Calculated properties

formula; case; theory; Si–C separation at the saddle point for the bond that breaks [angstrom]; lower bound on the saddle-point imaginary frequency [cm⁻¹]; zero-point energy correction to the activation energy [eV]
W(110) (clean surface); "reaction C4H11Si* → C4H9* + H2Si* at a full inhibitor layer of butylsilane (bound by SiH3(nBu) → SiC4H11* + ½ H2; 4.7 per nm²), in-plane cell area 1.48 nm²"; r2SCAN+rVV10; 2.49; 217; -0.07